Simulation summary

compound  space group  case  functional  strain normal to the (110) plane [%]
chalcopyrite beryllium silicon nitride  -  (110) in-plane biaxial strain of +1%  DFT (r2SCAN)  -0.351
tetragonal MgRh2NiC  P4/mmm, No. 123  (110) in-plane biaxial strain of -1.6%  DFT (r2SCAN)  1.368
tetragonal K2MgGeSe4  I-42m, No. 121  (110) in-plane biaxial strain of +2.4%  DFT (r2SCAN)  -1.573
tetragonal Hf3Si2  P4/mbm, No. 127  (110) in-plane biaxial strain of -1%  DFT (r2SCAN)  0.658
Ruddlesden-Popper Sr2TiO4  I4/mmm  +1.5% biaxial strain in the (110) plane  DFT (r2SCAN)  -0.916
tetragonal BaSiN2  I-42d, No. 122  (110) in-plane biaxial strain of +1.6%  DFT (r2SCAN)  -1.894
Ag2ZnSnS4  I-42m  +0.5% biaxial strain in the (110) plane  hybrid DFT (HSE06)  -0.405
tetragonal Mg3Pt2Au  P4/mmm, No. 123  (110) in-plane biaxial strain of -1.5%  DFT (r2SCAN)  1.346
α-cristobalite germanium dioxide  -  (110) in-plane biaxial strain of +3%  DFT (r2SCAN)  -1.555
tetragonal VIr2Rh  P4/mmm, No. 123  (110) in-plane biaxial strain of -1%  DFT (r2SCAN)  0.557
tetragonal RbMgBi  P4/nmm, No. 129  (110) in-plane biaxial strain of -1.5%  hybrid DFT (HSE06)  0.689
tetragonal CsKNa2Te2  P4mm, No. 99  (110) in-plane biaxial strain of +1.2%  hybrid DFT (HSE06)  -0.835
tetragonal BaAuIn3  I4mm, No. 107  (110) in-plane biaxial strain of +2%  DFT (r2SCAN)  -1.830
Ca10CuAg  I4/mmm  -2.4% biaxial strain in the (110) plane  DFT (r2SCAN)  1.420
tetragonal Ga2S2Te  I41md, No. 109  (110) in-plane biaxial strain of +0.75%  DFT (r2SCAN)  -0.505
tetragonal ruthenium dioxide (RuO2)  P42/mnm, No. 136  (110) in-plane biaxial strain of +3%  DFT (r2SCAN)  -1.368
tetragonal cesium lead bromide (CsPbBr3)  I4/mcm, No. 140  (110) in-plane biaxial strain of -0.8%  DFT (r2SCAN)  0.470
tetragonal HfV3P2  I4mm, No. 107  (110) in-plane biaxial strain of -1.5%  DFT (r2SCAN)  0.726
BaScGeF  P4/nmm  +2% biaxial strain in the (110) plane  DFT (r2SCAN)  -1.200
chalcopyrite lithium indium telluride  -  (110) in-plane biaxial strain of +0.8%  DFT (r2SCAN)  -0.658
tetragonal ZrNi6Al  P4/mmm, No. 123  (110) in-plane biaxial strain of +3%  DFT (r2SCAN)  -2.138
tetragonal NbSiAs  P4/nmm, No. 129  (110) in-plane biaxial strain of -2%  DFT (r2SCAN)  0.802
L10 PtMn  -  (110) in-plane biaxial strain of +1.5%  DFT (r2SCAN)  -1.558
tetragonal LaAg2Al2  I4/mmm, No. 139  (110) in-plane biaxial strain of +0.75%  DFT (r2SCAN)  -0.819
TlSe-type InGaTe2  I4/mcm, No. 140  (110) in-plane biaxial strain of +2%  DFT (r2SCAN)  -1.295
SrAl2S4  I422  +0.8% biaxial strain in the (110) plane  DFT (r2SCAN)  -0.539
ThSi2-type YSi2  I41/amd  +1.5% biaxial strain in the (110) plane  DFT (r2SCAN)  -0.973
tetragonal AgIr7  P4/mmm, No. 123  (110) in-plane biaxial strain of -1.5%  DFT (r2SCAN)  1.214
tetragonal CaPtSiGe2  I4mm, No. 107  (110) in-plane biaxial strain of +2.4%  DFT (r2SCAN)  -2.543
L10 NbIr  -  (110) in-plane biaxial strain of +1.6%  DFT (r2SCAN)  -2.171
tetragonal Ga2Se2Te  I41md, No. 109  (110) in-plane biaxial strain of -3%  hybrid DFT (HSE06)  2.218
tetragonal Zr3GeO8  I-42m, No. 121  (110) in-plane biaxial strain of +2%  DFT (r2SCAN)  -1.548